First-principles data

Q: What does DFT (r2SCAN) give for orthorhombic Sn$_2$Si$_3$ (space group Imm2) (at 6 GPa)?
A: The density of states within about 0.2 eV of the Fermi level is 0.063 states/eV per atom.